{"formula": "TeO3", "sg": "C2/c, #15", "xc": "r2SCANh", "magnetic moment [μB per atom]": 0.0}
{"formula": "CoGeMoSe6", "sg": "P1", "xc": "r2SCAN+rVV10", "magnetic moment [μB per atom]": 0.0}
{"formula": "CuVO3", "sg": "R3c", "xc": "r2SCAN meta-GGA", "magnetic moment [μB per atom]": 0.0}
{"formula": "Ti2TaC2", "sg": "R-3m", "xc": "r2SCAN meta-GGA", "magnetic moment [μB per atom]": 0.1}
{"formula": "alpha-MoSi2", "xc": "r2SCAN meta-GGA", "magnetic moment [μB per atom]": 0.0}
{"formula": "Co2GaTaS6", "sg": "P3m1, #156", "xc": "r2SCAN+rVV10", "remark": "the magnetic order is undecided", "magnetic moment [μB per atom]": 0.1}
{"formula": "MgGaAt5", "sg": "P21/m, #11", "xc": "r2SCAN+rVV10", "magnetic moment [μB per atom]": 0.0}
{"formula": "LaTiTaN4", "sg": "Pbca, #61", "xc": "r2SCAN meta-GGA", "magnetic moment [μB per atom]": 0.0}
{"formula": "Pd5As3", "sg": "C2/c, #15", "xc": "r2SCAN+rVV10", "magnetic moment [μB per atom]": 0.0}
{"formula": "ScFeC2", "sg": "P63/mmc, #194", "xc": "GGA-PBEsol", "magnetic moment [μB per atom]": 0.4}
{"formula": "Pt4Ge5", "sg": "P-4c2", "xc": "r2SCAN meta-GGA", "magnetic moment [μB per atom]": 0.0}
{"formula": "Fe3CoB3", "sg": "Pnma", "xc": "r2SCAN meta-GGA", "magnetic moment [μB per atom]": 1.0}
{"formula": "CoSnO4", "sg": "P21/c, #14", "xc": "r2SCAN+U+rVV10", "magnetic moment [μB per atom]": 0.0}
{"formula": "HoTi3Sn", "sg": "P-3, #147", "xc": "r2SCAN meta-GGA", "remark": "4f moments left out; the magnetic order is undecided", "magnetic moment [μB per atom]": 0.1}
{"formula": "TaNb2C3", "sg": "C2/m, #12", "xc": "r2SCAN meta-GGA", "magnetic moment [μB per atom]": 0.0}
{"formula": "TiMo3Sn2", "sg": "P-3m1", "xc": "r2SCAN meta-GGA", "remark": "the magnetic order is undecided", "magnetic moment [μB per atom]": 0.1}
{"formula": "LiSi3N4", "sg": "Pbcn, #60", "xc": "r2SCAN meta-GGA", "magnetic moment [μB per atom]": 0.0}
{"formula": "Zn4O2NF", "sg": "Cmcm, #63", "xc": "r2SCAN meta-GGA", "magnetic moment [μB per atom]": 0.0}
{"formula": "SnGeSi2", "sg": "P-3, #147", "xc": "r2SCAN meta-GGA", "magnetic moment [μB per atom]": 0.0}
{"formula": "CsBi11Fe12MoO38", "sg": "Imm2", "xc": "r2SCAN+rVV10", "magnetic moment [μB per atom]": 0.0}
{"formula": "TaCoSi2", "sg": "Pnnm, #58", "xc": "r2SCAN meta-GGA", "remark": "the magnetic order is undecided", "magnetic moment [μB per atom]": 0.1}
{"formula": "Bi2O3", "sg": "P32, #145", "xc": "r2SCAN meta-GGA", "magnetic moment [μB per atom]": 0.0}
{"formula": "Ti2Se", "sg": "P4/nmm", "xc": "r2SCAN meta-GGA", "remark": "the magnetic order is undecided", "magnetic moment [μB per atom]": 0.3}
{"formula": "Ge6AsTe6Br3", "sg": "R3m", "xc": "vdW-DF-cx", "magnetic moment [μB per atom]": 0.0}
{"formula": "Zn3WO5", "sg": "P3, #143", "xc": "r2SCAN meta-GGA", "magnetic moment [μB per atom]": 0.0}
{"formula": "SrHfSnS5", "sg": "P21/c", "xc": "r2SCAN meta-GGA", "magnetic moment [μB per atom]": 0.0}
{"formula": "Pd3C2", "sg": "P-31m, #162", "xc": "r2SCAN meta-GGA", "remark": "the magnetic order is undecided", "magnetic moment [μB per atom]": 0.3}
{"formula": "LaThCo4B4", "sg": "P4/mmm, #123", "xc": "r2SCAN meta-GGA", "magnetic moment [μB per atom]": 0.0}
{"formula": "Cu5GaO4", "sg": "C2, #5", "xc": "r2SCAN meta-GGA", "magnetic moment [μB per atom]": 0.0}
{"formula": "Mg2SeBr2", "sg": "R-3m", "xc": "r2SCAN+rVV10", "magnetic moment [μB per atom]": 0.0}
{"formula": "AgSbTeS", "sg": "R3m, #160", "xc": "vdW-DF3-opt2", "magnetic moment [μB per atom]": 0.0}
{"formula": "Sc2Ir5BeB2", "sg": "P4/mbm, #127", "xc": "r2SCAN meta-GGA", "magnetic moment [μB per atom]": 0.0}